DFT results

Te (02-21) surface (space group R-3), terminated by Te over Te by r2SCAN+rVV10 → directionally averaged tensile surface stress 0.1 N/m
Li₂GeF₆ (space group P4₂/mnm), O dopant on a F site (O_F), defect at 4f (0.28, 0.28, 0), synthesis conditions under which it forms most readily by r2SCAN with HSE06 band edges → E_form (EF at midgap) 1.92 eV
InZr₆Sc (100) surface (space group P4/mmm), terminated by 4 Zr over ScZr₂In by r²SCAN → electron work function 3.79 eV
GeS (103) surface (space group Pmma), terminated by S over Ge by r2SCAN+rVV10 → directionally averaged tensile surface stress 0.0 N/m
IrCoCa₃O₆ (11-20) surface (space group R-3c), terminated by 2 Ca over 2 O, from the bulk band edges by r²SCAN → ionization potential (IP) 3.02 eV
Sn2TeSe3 (space group Pm), (20-1) surface, ending in Se over Sn and Se, from the bulk band edges by HSE → ionization potential (IP) 5.88 eV
Cu3MnS4 (space group I-42m), (101) surface, ending in S over Cu, S and Mn by r²SCAN → electron work function 5.92 eV
La2Si2O7 (space group P1), La vacancy, site 1a at 0.06 0.53 0.48 by r2SCAN with HSE06 band edges → no. of unpaired e⁻ (charge +1) 0.00, no. of unpaired e⁻ (charge 0) 1, no. of unpaired e⁻ (charge -1) 0.00, no. of unpaired e⁻ (charge -2) 1, no. of unpaired e⁻ (charge -3) 0.00
In₂Ag₂Se₃S (space group C2), F dopant on a S site (F_S) by r2SCAN+rVV10 with HSE06 band edges (remark: further charges may be stable) → (+1/−1) transition level above the valence band 1.11 eV, (+1/−1) transition level below the conduction band 0.06 eV
AuO (space group C2/m) by r2SCAN+rVV10 → volume per atom 14.9 Å3/atom
SbAsSe₃ (space group P2₁/m) by HSE → theoretical monolayer band gap 1.02 eV
β-ZrNBr, vanadium dopant on a Zr site by HSE → (+1/0) donor level above the valence band 1.23 eV, (+1/0) donor level below the conduction band 1.13 eV, (0/−1) acceptor level above the valence band 1.36 eV, (0/−1) acceptor level below the conduction band 1.00 eV
Al₄Mo₂Yb (100) surface (space group I4/mmm), terminated by 2 Al over YbMo₂ by r²SCAN → Δz of surface Al (positive away from the slab center) -0.01 Å
HfSe1.125S1.875 (space group P21/m), random alloy by r2SCAN+rVV10 → ΔHf -1.30 eV per atom
BₓGa₁₋ₓN (x = 0.625) (space group P6₃/mmc), random substitutional alloy by r2SCAN+rVV10 (remark: The cell didn't keep the structure that is given, since its atoms moved up to 1.1 Å from their sites, so its values are those of a distorted form) → ΔHf -0.84 eV per atom
Ba2Cu3O5 (space group Immm), (101) surface, ending in Ba over O by r²SCAN → Δz of surface Ba (positive away from the slab center) -0.20 Å